DFT results

When Pt on Si's site in 3C-SiC (F-43m) (with the pure elements as reservoirs) is calculated with rev-vdW-DF2 with HSE06 band edges (remark: not checked against measurements), the E_form (EF at midgap) is 4.87 eV and the favoured charge state with the Fermi energy at the middle of the band gap is 1 e. When fluorine replacing sulfur in ordered GeSe0.75S0.25 (No. 2) (atomically ordered alloy, each species in equilibrium with its pure elemental phase) is calculated with r²SCAN+rVV10 with HSE06 band edges (remark: not checked against measurements), the E_form (EF at midgap) is -1.33 eV and the favoured charge state with the Fermi energy at the middle of the band gap is 1 e. We ran HSE on interstitial Cl in In3AlAs4 (P-43m) (an ordered alloy, with the pure elements as reservoirs) (remark: a lower state may be missing; not checked against measurements) and found that its E_form (EF at midgap) is 0.76 eV, its favoured charge state with the Fermi energy at the middle of the band gap is 1 e, its defect formation energy ΔHD,q (q = +1, EF = EV) is 0.24 eV and its defect formation energy ΔHD,q (q = -1, EF = EV) is 2.05 eV. When tungsten replacing boron in zinc blende BP (atoms exchanged with reservoirs of the pure elements) is calculated with rev-vdW-DF2 with HSE06 band edges (remark: not converged with the cell's size; not checked against measurements), the E_form (EF at midgap) is 5.98 eV and the favoured charge state with the Fermi energy at the middle of the band gap is 0.00 e.